Computed values

Compound & Case & Functional & Remark & Result \\
\hline
clean GaN(10-10) & etch step PF3(g) → F (on 1 Ga) + PF2 (on 1 Ga and 1 N), with the surface's Ga-N formed, and Ga-N parted (PF3 breaking its P-F bond), cell area 0.99 nm² & RPBE//r²SCAN+rVV10 & not checked against measurements & reaction energy (from the separated reactants to the product) -1.13 eV \\
hydrogen-passivated germanium (111) surface outside the reaction site & reaction I* + H* → HI(g) (recombinative desorption) at two neighbouring top atoms (Ge-I and Sn-H), 1.25 nm² supercell & r²SCAN+rVV10 & not checked against measurements & reaction energy (to the separated products) 2.30 eV \\
reaction Mo(C6H6)2* + O* → Mo(C6H6)* + cyclo[CH(O)CHCHCHCHCH]* on Mo(111) & - & rev-vdW-DF2 & this method puts whole depositions too far uphill & reaction energy (each species adsorbed separately) -3.04 eV \\
ligand dissociation Ru(CH3C(CH)C(CH2)CH3)* → Ru* + CH3C(CH)C(CH2)CH3* on the mixed Al/Ru-terminated (110) face of RuAl & - & RPBE//rev-vdW-DF2 & this method puts whole depositions too far uphill & reaction energy (each species adsorbed separately) 0.28 eV \\